## Ga2SbSe (P4/mmm)
hybrid DFT (HSE06) results
C33: 114.7 GPa
C44: 31.35 GPa
νH: 0.270
aggregate compressional wave velocity VP: 4.213 km s⁻¹
S-wave velocity of the polycrystalline material: 2.366 km s⁻¹
elastic Debye temperature θD: 279.2 K